{"compound": "YTi2Fe9", "space_group": "#127", "method": "r2SCAN", "site magnetic moment (max.) [Bohr magnetons]": 2.74, "net magnetization [T]": 1.27, "magnitude of the spin polarization at the Fermi level [%]": 38}
{"compound": "Ba5Bi2O2 (1 0 2)", "space_group": "#123", "method": "r2SCAN", "surface energy σ [J m-2]": 0.5}
{"compound": "W2NiB2", "space_group": "Immm", "method": "r2SCAN", "shear modulus [GPa]": 210, "Young's modulus of elasticity [GPa]": 525}
{"compound": "CdGaSbS (11-20)", "space_group": "#160", "method": "r2SCAN", "surface energy σ [J m-2]": 0.4}
{"compound": "RbLa3Se4", "space_group": "#194", "method": "r2SCAN+rVV10", "density ρ [g/cm³]": 5.52, "energy relative to competing phases [meV per atom]": 14, "cohesive energy [eV per atom]": 5.19, "density of states at the Fermi level [per eV per atom]": 0.39}
{"compound": "Fe3InGe2", "space_group": "#191", "method": "r2SCAN", "bulk modulus B [GPa]": 117}
{"compound": "CuZnW2O8", "space_group": "P1", "method": "r2SCAN, with HSE06's ε∞", "max. Gamma-point phonon frequency (incl. LO/TO splitting) [cm-1]": 937, "static birefringence": 0.99}
{"compound": "Cs2Ag3In", "space_group": "#51", "method": "r2SCAN", "density ρ [g/cm³]": 6.05, "energy relative to competing phases [meV per atom]": 25, "cohesive energy [eV per atom]": 2.12, "density of states at the Fermi level [per eV per atom]": 0.13}
{"compound": "Tl2SiSe3", "space_group": "P-1", "method": "AMSET without the carriers' screening of phonons (r2SCAN's bands fitted to HSE06's, with spin-orbit coupling)", "AMSET electron drift mobility at T = 600 K [cm²/(V s)]": 6, "maximum n-type power factor at 600 K (AMSET) [μW/(cm K²)]": 7.0, "Seebeck coefficient calculated with AMSET at 600 K and an electron concentration of 10¹⁹ cm⁻³ [uV/K]": -454, "zT_max (n-type, 600 K, assumed κ_lat)": 0.36, "electron mobility μe at 600 K along the second-highest-mobility axis (AMSET) [cm²/(V s)]": 5, "Fröhlich scattering rate for electrons in the pristine material at 600 K [per ps]": 430.2}
{"compound": "Aurivillius-phase strontium bismuth niobium oxide (0 1 1)", "space_group": "#36", "method": "r2SCAN+rVV10", "remark": "perhaps lowered by a distortion", "surface energy σ [J m-2]": 1.2}
{"compound": "GeSi3", "space_group": "#115", "method": "G₀W₀@r2SCAN, with spin-orbit coupling where it matters, at 300 K", "G0W0 hole density-of-states effective mass [m₀]": 0.54}
{"compound": "ZnAlON", "space_group": "Pmc21", "method": "r2SCAN", "r2SCAN Boltzmann-transport lattice thermal conductivity κl along the best-conducting direction at 300 K [W m-1 K-1]": 28.95}
{"compound": "KCuHfS3", "space_group": "#63", "method": "r2SCAN with the gap of HSE06, with independent particles", "optical constant k of the film at 193 nm": 1.23, "refractive index n of the film at 193 nm": 2.58}
{"compound": "indium oxide hydroxide (1 1 0)", "space_group": "#31", "method": "r2SCAN+rVV10", "surface energy σ [J m-2]": 1.1}
{"compound": "dimagnesium silicide", "space_group": "#225", "observed": "smallest direct gap = 2.17 eV, density = 2 g/cm³ (antifluorite)", "method": "HSEsol", "theoretical minimum direct band gap [eV]": 2.56, "density ρ [g/cm³]": 2.03, "energy relative to competing phases [meV per atom]": -58}
{"compound": "zinc-blende ZnS", "space_group": "F-43m", "method": "r2SCAN+rVV10", "r2SCAN Boltzmann-transport lattice thermal conductivity κl along the best-conducting direction at 300 K [W m-1 K-1]": 38.64, "isotope effect P = κ_pure/κ_nat − 1 on the lattice thermal conductivity at 300 K in vdW-corrected r2SCAN [%]": 15.1}
{"compound": "AgZnInSe3", "space_group": "#8", "method": "HSE06", "total magnetic moment per atom [μB per atom]": 0.0}
{"compound": "ZnAlPSe", "space_group": "#160", "method": "r2SCAN+rVV10", "aa component of the lattice thermal conductivity tensor at 300 K (BTE with r2SCAN force constants) [W m-1 K-1]": 27.22, "lattice thermal conductivity along the b axis at 300 K (BTE, r2SCAN) [W m-1 K-1]": 27.22, "c-axis phonon thermal conductivity κph at T = 300 K (Boltzmann transport equation, r²SCAN meta-GGA) [W m-1 K-1]": 20.96, "phonon mean free path at 50% cumulative lattice thermal conductivity at 300 K (BTE, r2SCAN) [nm]": 128.9, "lattice contribution to the thermal conductivity at 300 K (directional average, single isotope per element, r2SCAN + BTE) [W m-1 K-1]": 26.63, "4ph scattering rate Γ_4ph normalised by the total rate for heat-carrying modes at 300 K (BTE with r2SCAN force constants) [%]": 12.0}
{"compound": "Li2CuSb", "space_group": "F-43m", "system": "(111) surface", "method": "r2SCAN", "remark": "may be polar", "surface energy σ [J m-2]": 0.6}
{"compound": "LiNi4O5", "space_group": "#87", "system": "wavelength: 633, thickness: 10", "method": "r2SCAN+U", "plasma energy (minimum over polarisation directions) [eV]": 0.33, "ratio of the second-largest to the largest principal plasma energy": 1, "width of the transparency window above the lowest plasmon [eV]": 1.70, "optical reflectivity at a wavelength of 633 nm [%]": 33, "negative of the ratio of the real to the imaginary part of the permittivity at 633 nm": 0.00, "lightness in CIE L*a*b* colour space": 45}
{"compound": "LiRhPb4", "space_group": "#140", "method": "r2SCAN+rVV10", "density ρ [g/cm³]": 11.11, "energy relative to competing phases [meV per atom]": -13, "cohesive energy [eV per atom]": 3.50, "density of states at the Fermi level [per eV per atom]": 0.33}
{"compound": "Rb2Na2TiO4", "space_group": "#121", "method": "r2SCAN", "ΔHf [eV per atom]": -2.2}
{"compound": "potassium triniobate", "space_group": "#14", "method": "r2SCAN", "degree of cancellation of the positive thermal expansivity contribution by negative-γ phonon modes at T = 300 K (r2SCAN meta-GGA) [%]": 3, "αV/3 at 300 K (r2SCAN, full QHA) [10⁻⁶/K]": 9.9, "r2SCAN thermoelastic relaxation strength Δ at 300 K [parts per thousand]": 6.90}
{"compound": "Ca2CdAs2", "space_group": "#36", "system": "temperature: 300", "method": "Boltzmann equation in the hybrid HSE06+D3", "average κL at 300 K (HSE06, BTE) [W m-1 K-1]": 1.67, "κL along the lowest-κ direction at 300 K (HSE06, BTE) [W m-1 K-1]": 1.35, "highest-to-lowest directional ratio of lattice thermal conductivity κl at 300 K obtained by solving the BTE with HSE06": 1.69, "average phonon linewidth-to-frequency ratio at 300 K from the Boltzmann transport equation with HSE06 [%]": 2.90, "wave-like tunneling fraction of κL at 300 K from the Boltzmann transport equation with HSE06 [%]": 11.00}